Simulation summary

1. MoTi [Pmma, No. 51], 2:2 superlattice: r²SCAN theoretical E$_{gap}$ 0.00 eV
2. BiIn$_{2}$O$_{6}$Y [P$\bar{3}$m1, No. 164], 1:1 superlattice: r²SCAN theoretical E$_{gap}$ 1.63 eV
3. BiCaO$_{4}$Sb [C2/m, No. 12], 2:2 superlattice: HSE theoretical E$_{gap}$ 2.92 eV
4. CuIrTi$_{2}$Zr$_{2}$ [Pmm2, No. 25], 2:2 superlattice: r2SCAN+SOC theoretical E$_{gap}$ 0.00 eV
5. VRh [Cmmm]: r2SCAN+SOC theoretical E$_{gap}$ 0.00 eV
6. CaPt$_{4}$Sb$_{4}$Sr [P4mm, No. 99], 1:1 superlattice: r²SCAN theoretical E$_{gap}$ 0.00 eV
7. Ti3Ni [Pm-3n]: WC theoretical E$_{gap}$ 0.00 eV
8. MnP-type TeZr: HSE theoretical E$_{gap}$ 0.00 eV
9. CaS$_{2}$Y [P4/mmm, No. 123]: r²SCAN theoretical E$_{gap}$ 0.00 eV
10. Ag$_{2}$BaGeZn [Imm2, No. 44]: HSEsol theoretical E$_{gap}$ 0.00 eV
11. As$_{2}$LaO$_{2}$YZn$_{2}$ [P4mm, No. 99], 1:1 superlattice: HSE theoretical E$_{gap}$ 1.62 eV
12. CoGe$_{4}$La$_{2}$PdSi$_{2}$ [P4mm, No. 99], 2:2 superlattice: WC theoretical E$_{gap}$ 0.00 eV
13. CoNb$_{3}$ [Pm$\bar{3}$n, No. 223]: HSE theoretical E$_{gap}$ 0.00 eV
14. Ge$_{3}$Si$_{3}$Y$_{2}$ [Amm2, No. 38], 1:1 superlattice: vdW-DF theoretical E$_{gap}$ 0.00 eV
15. Cu$_{5}$Ni$_{5}$Ti$_{2}$ [Pmma, No. 51], 2:2 superlattice: BEEF-vdW theoretical E$_{gap}$ 0.00 eV
16. LiCuAl2Se2S2 [C2], 1 + 1 superlattice: r²SCAN theoretical E$_{gap}$ 2.51 eV
17. AgGa3P2Se2 [P-4m2]: HSE theoretical E$_{gap}$ 1.62 eV
18. AgBaBi$_{2}$Pd [P4/nmm, No. 129]: TPSS theoretical E$_{gap}$ 0.00 eV
19. Mo$_{2}$Nb$_{3}$Ti$_{2}$ [R$\bar{3}$m, No. 166]: HISS theoretical E$_{gap}$ 0.00 eV
20. InGaAl2Sb2As2 [P2], 1 + 1 superlattice: HSE theoretical E$_{gap}$ 0.00 eV
21. AlB$_{4}$Ti [P6/mmm, No. 191], 1:1 superlattice: AM05 theoretical E$_{gap}$ 0.00 eV
22. Ni3GaTe2, sheet, two layers, turned 180°, Te over Ga: HISS theoretical E$_{gap}$ 0.00 eV
23. HfO$_{4}$Zr [I4$_{1}$/a, No. 88]: GGA-PBEsol (remark: doubtful: a label or description may not fit the structure that was computed) theoretical E$_{gap}$ 4.23 eV
24. Mo$_{3}$Se$_{4}$Te$_{4}$W [Pm, No. 6]: HSE06+D3 theoretical E$_{gap}$ 1.29 eV